HSE06 at r2SCAN's lattice gives the complex formed by substitutional C on the B site and substitutional Si on the B site (C<sub>B</sub>–Si<sub>B</sub>) in zincblende BN (charge state 0, Cs symmetry) an average distance between the defect C atom and 3 neighboring N atoms of 1.493 Å and an average distance between the defect Si atom and 3 neighboring N atoms of 1.696 Å.